Simulation summary

formula, system, method, remark, quadrupole coupling C_Q of ¹¹⁵In [MHz], field-gradient asymmetry η
a-InGaZnO4, "In atom (bonded to 6 O; 3.86 Å from the defect) at an O vacancy holding two H (charge 0; as two H on metals; the missing O was bonded to 2 Ga and 1 Zn; nearest metals Ga at 1.7 Å, Ga at 1.9 Å, Zn at 2.0 Å, Zn at 3.8 Å and In at 3.9 Å)", DFT (r2SCAN), "such values missed their lab check, which had only other elements; a learned potential made the glass; the sign means little, as η is near 1", -217, 0.93